Computed values

r²SCAN gives HfRh4Zn2Ge in P4/mmm a bare plasma frequency ω_pl of 3.33 eV, a square root of the mean-square Fermi velocity of 5.58 ×10⁵ m/s, a ρλ of 26.7 ×10⁻¹⁶ Ω m², a lowest free-carrier plasma energy of 3.09 eV, a maximum plasma frequency of 3.76 eV and a product of bulk resistivity and mean free path (ρ_0λ) along the optimal axis of 18.5 ×10⁻¹⁶ Ω m².
r²SCAN gives PdNiSr6 in P-31c, trigonal a bare plasma frequency ω_pl of 1.59 eV, a square root of the mean-square Fermi velocity of 2.62 ×10⁵ m/s, a ρλ of 55.1 ×10⁻¹⁶ Ω m², a lowest free-carrier plasma energy of 1.46 eV, a maximum plasma frequency of 1.81 eV and a product of bulk resistivity and mean free path (ρ_0λ) along the optimal axis of 43.7 ×10⁻¹⁶ Ω m².